{"formula": "rhombohedral calcium silver germanide (Ca4Ag3Ge)", "sg": "R-3m", "xc": "DFT-PBEsol", "density of states within about 0.4 eV of the Fermi level [states/eV per atom]": 0.435}
{"formula": "orthorhombic yttrium manganese germanide (Y3Mn2Ge7)", "sg": "Cmmm", "xc": "DFT (LDA)", "density of states within about 0.4 eV of the Fermi level [states/eV per atom]": 0.581}
{"formula": "anti-ThCr2Si2-type La2BiO2", "case": "B_O, 25% B-doped", "xc": "r2SCAN+SOC", "density of states within about 0.4 eV of the Fermi level [states/eV per atom]": 0.300}
{"formula": "orthorhombic intermetallic TiTaNi2Al4", "sg": "Pmm2", "xc": "optB86b-vdW", "density of states within about 0.4 eV of the Fermi level [states/eV per atom]": 0.730}
{"formula": "triclinic ordered In1.5Ga0.5B2As3Sb", "sg": "P1", "xc": "DFT-PBEsol", "density of states within about 0.4 eV of the Fermi level [states/eV per atom]": 0.178, "energy of mixing from In2B2As3Sb and Ga2B2As3Sb in the Cm structure [meV/atom]": 3.227}
{"formula": "orthorhombic cobalt iridium aluminum oxide (CoIrAl2O8)", "sg": "Immm", "xc": "r2SCAN+rVV10", "density of states within about 0.4 eV of the Fermi level [states/eV per atom]": 0.286, "spin polarisation near the Fermi level [%]": 9.28, "largest spin moment on one atom [μB]": 0.710, "energy of mixing from IrAlO4 and CoAlO4 in the Cmmm structure [meV/atom]": -40.40}
{"formula": "ZrNi2Si2", "sg": "I4/mmm", "case": "Ag substituting for Zr, 1 in 5", "xc": "r2SCAN+SOC", "density of states within about 0.4 eV of the Fermi level [states/eV per atom]": 0.538}
{"formula": "L12 Fe3Ga", "sg": "Pm-3m", "case": "V substituting for Fe, 1 in 24", "xc": "DFT-r2SCAN", "remark": "doubtful", "density of states within about 0.4 eV of the Fermi level [states/eV per atom]": 0.441, "spin polarisation near the Fermi level [%]": -22.04, "net spin moment of the cell [μB]": 52.79, "largest spin moment on one atom [μB]": 2.604}
{"formula": "monoclinic PdCo3SiGe3", "sg": "Cm", "case": "In_Pd, substitution level 1/4", "xc": "r2SCAN+SOC", "density of states within about 0.4 eV of the Fermi level [states/eV per atom]": 0.518}
{"formula": "hexagonal iron aluminum germanide (Fe3Al2Ge)", "sg": "P63/mmc", "case": "Ru_Fe, substitution level 1/18", "xc": "DFT-r2SCAN", "density of states within about 0.4 eV of the Fermi level [states/eV per atom]": 0.471, "spin polarisation near the Fermi level [%]": -21.21, "net spin moment of the cell [μB]": 32.73, "largest spin moment on one atom [μB]": 2.174}
{"formula": "monoclinic ordered Zr0.5Ti0.5Se2", "sg": "P2/m", "xc": "GAM", "density of states within about 0.4 eV of the Fermi level [states/eV per atom]": 0.289}
{"formula": "Hf3PdNiAuAl3", "sg": "P3", "case": "neutral Hf vacancy, 27-atom cell", "xc": "DFT-PBEsol", "density of states within about 0.4 eV of the Fermi level [states/eV per atom]": 0.585}
{"formula": "hexagonal magnesium copper phosphide (Mg2Cu3P)", "sg": "P63/mmc", "xc": "r2SCAN-L", "density of states within about 0.4 eV of the Fermi level [states/eV per atom]": 0.220}
{"formula": "monoclinic Y6BS5", "sg": "C2/m", "case": "V_S (q = 0) (site 1 of 3), 36-atom supercell", "xc": "DFT-r2SCAN", "density of states within about 0.4 eV of the Fermi level [states/eV per atom]": 0.321}
{"formula": "tetragonal yttrium tin antimonide (Y2Sn3Sb)", "sg": "I41/amd", "case": "Al_Sn (12-fold site), substitution level 1/12", "xc": "DFT-r2SCAN", "density of states within about 0.4 eV of the Fermi level [states/eV per atom]": 0.371}
{"formula": "hexagonal intermetallic Mg14MnBi", "sg": "P-6m2", "case": "Mn_Mg (q = 0) (next to 10 Mg and 2 Mn), 32-atom supercell", "xc": "DFT-HSE06", "density of states within about 0.4 eV of the Fermi level [states/eV per atom]": 0.389, "spin polarisation near the Fermi level [%]": -10.18, "largest spin moment on one atom [μB]": 4.608}
{"formula": "monoclinic palladium nickel silicide (Pd3NiSi4)", "sg": "Pm", "case": "Ga_Si (site 2 of 4), substitution level 1/16", "xc": "DFT (LDA)", "density of states within about 0.4 eV of the Fermi level [states/eV per atom]": 0.283}
{"formula": "Ba3MgO", "sg": "Pm-3m", "case": "neutral O vacancy, 40-atom cell", "xc": "BLYP", "density of states within about 0.4 eV of the Fermi level [states/eV per atom]": 0.975}
{"formula": "tetragonal intermetallic TiIrRhIn", "sg": "I-4m2", "case": "Sc_Ti, substitution level 1/8", "xc": "DFT-PBEsol", "density of states within about 0.4 eV of the Fermi level [states/eV per atom]": 0.319}
{"formula": "inverse Heusler Fe2CoGe", "case": "Li_Ge, substitution level 1/8", "xc": "DFT (LDA)", "density of states within about 0.4 eV of the Fermi level [states/eV per atom]": 0.800, "spin polarisation near the Fermi level [%]": -3.08, "net spin moment of the cell [μB]": 36.66, "largest spin moment on one atom [μB]": 2.520}
{"formula": "PtAgCuAl9", "sg": "P4mm", "case": "neutral Pt-on-Cu antisite, 48-atom cell", "xc": "DFT-PBEsol", "density of states within about 0.4 eV of the Fermi level [states/eV per atom]": 0.300}
{"formula": "Ca2RhPd3Ge4", "sg": "P-4m2", "case": "Li substituting for Pd (5-fold site), 16.7% Li", "xc": "DFT-HSE06", "density of states within about 0.4 eV of the Fermi level [states/eV per atom]": 0.336}
{"formula": "tetragonal intermetallic InBi", "sg": "P4/nmm", "case": "Ru_In, substitution level 1/16", "xc": "DFT-PBEsol", "density of states within about 0.4 eV of the Fermi level [states/eV per atom]": 0.455}
{"formula": "β-CoGa", "xc": "r2SCAN+SOC", "density of states within about 0.4 eV of the Fermi level [states/eV per atom]": 0.588}
{"formula": "orthorhombic intermetallic MgPt2Ga", "sg": "Fmmm", "xc": "DFT-HSE06", "density of states within about 0.4 eV of the Fermi level [states/eV per atom]": 0.194}
{"formula": "SrNi4Cu8", "sg": "I4/mmm", "case": "Co substituting for Cu (9-fold site), 6.25% Co", "xc": "DFT-PBEsol", "density of states within about 0.4 eV of the Fermi level [states/eV per atom]": 0.728, "spin polarisation near the Fermi level [%]": -19.33, "largest spin moment on one atom [μB]": 1.494}
{"formula": "monoclinic intermetallic V2Al3", "sg": "C2/m", "xc": "DFT-r2SCAN", "density of states within about 0.4 eV of the Fermi level [states/eV per atom]": 0.410}
{"formula": "cubic manganese cobalt silicide (Mn3Co8Si5)", "sg": "Pm-3m", "xc": "DFT-PBEsol", "density of states within about 0.4 eV of the Fermi level [states/eV per atom]": 0.416, "spin polarisation near the Fermi level [%]": 14.85, "largest spin moment on one atom [μB]": 3.034}
{"formula": "Heusler ScPd2Pb", "case": "Bi_Pb, 25% Bi-doped", "xc": "LAK", "density of states within about 0.4 eV of the Fermi level [states/eV per atom]": 0.423}
{"formula": "tetragonal tungsten ruthenium silicide (WRu5Si4)", "sg": "P4/mmm", "case": "Pd_Ru (8-fold site), 10% Pd-doped", "xc": "r2SCAN+SOC", "density of states within about 0.4 eV of the Fermi level [states/eV per atom]": 0.331}
{"formula": "monoclinic Sc4AuSeS2", "sg": "P2/m", "xc": "DFT (LDA)", "density of states within about 0.4 eV of the Fermi level [states/eV per atom]": 0.599}
{"formula": "monoclinic intermetallic Co8CuIrAl10", "sg": "P2/m", "xc": "DFT (LDA)", "density of states within about 0.4 eV of the Fermi level [states/eV per atom]": 0.474}